DFT results

crystal & system & method & remark & lower bound on the transition state's imaginary frequency [cm-1] \\
\hline
α-cristobalite SiO2(101) with 4.9 single silanols per nm² & reaction O-H* + GeCl4 → O-GeCl3* + HCl (first ligand exchange), 1.63 nm² cell & r2SCAN+rVV10 & so low a frequency is only rough & 76 \\